DFT results

According to MACE-MPA-0 (machine-learned potential), monoclinic Bi3Se3Te in P2_1/m (remark: doubtful: it relaxed to a cell whose proportions differ from the given one's by over 8%; without LO-TO splitting) has a highest zone-center phonon of 169 cm⁻¹.
According to PET-OMat-S (machine-learned potential), the neutral Mn self-interstitial (Mn_i) in trigonal Cs2H6LiMn in P-3 (30 atoms per supercell, pure elements as reference) has a formation energy of 2.09 eV.
According to PBEsol, the (100) surface of monoclinic Bi3Pd2Sr2 in C2/m (film thickness 10.6 Å) has a work function of 3.14 eV.
According to HSEsol, the (010) surface of PbCd2ZnSe4 in Cm (8.5 Å film) has a calculated band gap of 2.09 eV.